DFT results

GGA-PBEsol run on rock-salt TiN in Fm-3m, cubic, (001) surface, slab thickness = 18.9 Å finished: E_vac − EF = 2.99 eV; vs experiment: TiN (Fm-3m): work function 4.7 eV